amorphous In-Zn oxide (In:Zn = 1:2), In atom (with a share of the trapped electrons; neighbours O at 2.18, 2.20, 2.28 and 2.43 Å; nearest metal Zn at 2.93 Å; 1.95 Å from the defect) at an O vacancy (charge 0; the missing O was bonded to 1 In and 3 Zn; nearest metals In at 1.9 Å, Zn at 2.0 Å, Zn at 2.5 Å, Zn at 2.6 Å and Zn at 3.3 Å)
functional: DFT-r2SCAN
remark: such values missed their lab check, which had only other elements; a learned potential made the glass; the structure isn't a minimum in HSE06; includes a lasting rearrangement of the glass
¹¹⁵In quadrupole coupling C_Q (eQV_zz/h): -263 MHz
quadrupolar asymmetry: 0.80

gaseous SnMe3(NHtBu)⁺, doublet, cation of: (tert-butylamido)trimethyltin
functional: ωB97X-D3(BJ)
ZPE: 6.729 eV

PtPb4 (P4/nbm), r2SCAN structure
functional: LAK + Boltzmann transport with a constant mean free path
remark: not checked against measurements
transverse orbital magnetoresistance Δρ/ρ at Bλ = 100 T nm (averaged over three axes): 5.2 %
transverse orbital magnetoresistance Δρ/ρ at Bλ = 1000 T nm (averaged over three axes): 100 %
longitudinal orbital magnetoresistance Δρ/ρ at Bℓ = 100 T nm, averaged over three axes: 2.7 %
longitudinal orbital magnetoresistance Δρ/ρ at Bℓ = 1000 T nm, averaged over three axes: 32 %

an extra F atom in amorphous Mo2C, in one cell, at the highest saddle of the easiest endless path, with nearby atoms Mo 2.04, Mo 2.06, Mo 2.24, Mo 2.36, Mo 2.49 Å away, without zero-point energy
functional: DFT-r2SCAN
remark: not checked against measurements; a most stable site has a host atom moved to another place, and a lower one may have been missed; an unconverged hop may be higher; for H in metallic glasses such barriers are mostly above the measured ones; a learned potential made the glass
Ea,diff: 1.84 eV

scission of surface-bound CH3C(O)CHC(CH2)O into surface-bound CH3C(CH)O and CH2CO on Cu(111)
functional: harmonic transition-state theory on rev-vdW-DF2
remark: this method missed its lab check on barriers
log10(kf/s⁻¹) at 200 °C: 0.9
log10(kf/s⁻¹) at 300 °C: 3.3
log10(kf/s⁻¹) at 400 °C: 5.0
log10 kb (s⁻¹ per site, unit coverages) at 300 °C: 11.2

polar orthorhombic (Pca21) Hf0.5Zr0.5O2 with Be on 9.38% of the cation sites and compensating vacancies on 4.69% of the O sites, stress-free, one quasi-random Zr15Hf14Be3O61 cell, single domain, axis 1 the long one and 3 along the polarization as counted from fluorite
functional: DFT-PBEsol
remark: not checked against measurements
elastic stiffness coefficient c44 (Voigt notation): 68 GPa
elastic stiffness coefficient c55 (Voigt notation): 72 GPa
elastic stiffness coefficient c66 (Voigt notation): 88 GPa

bare Ru(0001), ordered monolayer of the thiol C11H24S (R-SH → RS* + ½ H2, R = undecyl), 4.54 molecules per nm², 2 per cell
functional: rev-vdW-DF2
remark: this kind of calculation missed its lab check; such changes were mostly too negative
work-function modification Δϕ due to the coating: -2.32 eV

otherwise clean GaN(10-10) surface, reaction H2(g) + CH3* → H* + CH4(g) (exchange with a surface group; the molecule's H atom bonds to the surface group's C atom, and the rest of the molecule stays on the surface) at a surface Ga atom, co-adsorbed H on an adjacent N, slab supercell with 1.32 nm² surface area per side
functional: r²SCAN+rVV10
remark: not checked against measurements
energy barrier measured from the adsorbed state: 1.09 eV
energy of the transition state above the separated reactants: 0.93 eV
reverse activation barrier measured from the adsorbed final state: 0.89 eV
max(Ej − Ei) over all states i and later states j of the reaction path, including the desorbed state: 1.09 eV

an isolated pair of neutral He and Se atoms, lowest electronic state found, head-on collision, by centre-of-mass energy
functional: scalar-relativistic PBE0
remark: not checked against measurements
turning-point distance for a collision energy of 1 eV: 1.902 Å
turning-point distance for a collision energy of 3 eV: 1.333 Å
turning-point distance for a collision energy of 10 eV: 1.035 Å
turning-point distance for a collision energy of 30 eV: 0.818 Å
turning-point distance for a collision energy of 100 eV: 0.592 Å
turning-point distance for a collision energy of 300 eV: 0.3943 Å

amorphous InGaZnO4, O atom (bonded to 1 In, 2 Ga and 1 Zn; 2.75 Å from the defect) at an O vacancy holding one H (charge -1; as H on metal; the missing O was bonded to 1 In, 1 Ga and 1 Zn; nearest metals In at 1.5 Å, Ga at 1.6 Å, Ga at 2.6 Å, Ga at 3.5 Å and Ga at 3.6 Å)
functional: DFT-r2SCAN
remark: such values missed their lab check; a learned potential made the glass; the structure isn't a minimum in HSE06; metals trap two of the electrons, and in HSE06 such forms are almost never as stable as charge +1
¹⁷O quadrupolar coupling constant C_Q: 2.63 MHz
quadrupolar asymmetry: 0.49

otherwise H-covered Si(001)-2×1, strained by +3.0% in its plane, reaction Cl* + H* → HCl(g) (recombinative desorption) at neighbouring atoms of two dimers in one row (Si-Cl and Si-H), 2.51 nm² cell
functional: r²SCAN+rVV10
zero-point correction to the activation barrier: -0.08 eV
ZPE correction to the reaction energy, with separated products as the final state: -0.08 eV

wurtzite AlN(0001) capacitor with short-circuited Mo(110) electrodes, 8 cation planes thick, bcc Mo strained to fit the film, abrupt single-domain model, planes counted from the interface that the polarization points away from
functional: r²SCAN+rVV10
remark: not checked against measurements
out-of-plane polar off-centering of cations relative to anions in cation plane 7: 0.60 Å
out-of-plane polar off-centering of cations relative to anions in cation plane 8: 0.64 Å

antipolar o-ZrO2 (Pbca) with Ge substituted at 6.25% of the cation sites, +1% biaxial strain relative to the polar phase's (111) plane, lowest-energy orientation for this phase, one Zr30Ge2O64 SQS cell
functional: HSE06 on r²SCAN+rVV10 geometries
remark: not checked against measurements
ΔE_HOMO relative to the polar Pca2_1 film, aligned at the anions: 0.07 eV
CBO with respect to the polar Pca21 film, aligned at the anions: -0.55 eV

alpha-Ge, interstitial Si atom (Si_{i})
functional: DD-RSH-CAM
remark: a charge may not be stable; a lower state may be missing; this method missed its lab check
highest thermodynamically stable charge state: 2 e
lowest stable charge state q: 0.00 e

silicon-doped Hf0.5Zr0.5O2 in the polar Pca2_1 phase, Si on 6.25% of cation sites, uniform switching through the tetragonal structure, (001) film, ε_biax = -2%, one quasirandom Hf15Zr15Si2O64 cell
functional: HSE06 on r²SCAN+rVV10 geometries
theoretical bandgap (at the transition state): 5.9 eV

a free-standing (001) film of 10 cation layers cut from rutile (P42/mnm) TiO2, at +2% biaxial strain, bare
functional: r²SCAN+rVV10
remark: this method missed its lab check
cation layer 7–8 spacing change vs. bulk (layer 1 on the higher-E_vac side): -29.2 %
cation layer 8–9 spacing change vs. bulk (layer 1 on the higher-E_vac side): 39.9 %
cation layer 9–10 spacing change vs. bulk (layer 1 on the higher-E_vac side): -44.8 %